Task: estimate the r2SCAN meta-GGA result for Au substituting for Pt (site 3 of 5) in Pt7Cu5 [C2] (1 in 21).
Answer: DOS within ~0.4 eV of EF 0.819 states/eV per atom